Calculated properties

Formula, Symmetry, System, Functional, Result
BaPbSn2O6, Amm2, (001) plane strained biaxially by -0.5%, DFT-PBEsol, frequency of the lowest Γ-point optical mode (negative values denote imaginary frequencies) -31.11 cm⁻¹
Hg2SSe, P3m1, +2% axial strain in the [0001] direction, Stillinger-Weber (force field), frequency of the lowest Γ-point optical mode (negative values denote imaginary frequencies) 49.98 cm⁻¹
TaW3N4, P-3m1, -, PET-OMat-S (machine-learned potential), frequency of the lowest Γ-point optical mode (negative values denote imaginary frequencies) 76.27 cm⁻¹
CsCuO2, Cmcm, -, DFT-PBEsol, frequency of the lowest Γ-point optical mode (negative values denote imaginary frequencies) 54.76 cm⁻¹
In3AlO6, R3, -, DFT-PBE, frequency of the lowest Γ-point optical mode (negative values denote imaginary frequencies) 127.6 cm⁻¹
wurtzite InP, P63mc, -, GFN1-xTB (tight binding), frequency of the lowest Γ-point optical mode (negative values denote imaginary frequencies) 46.24 cm⁻¹
half-Heusler ZrCoBi, -, -1.5% axial strain in the [001] direction, DFT-PBEsol, frequency of the lowest Γ-point optical mode (negative values denote imaginary frequencies) 176.7 cm⁻¹; ⟨ε_∞⟩ 19.99; directionally averaged long-wavelength refractive index 4.471
CdZnTe2, P3m1, -, DFT-r2SCAN, frequency of the lowest Γ-point optical mode (negative values denote imaginary frequencies) 34.37 cm⁻¹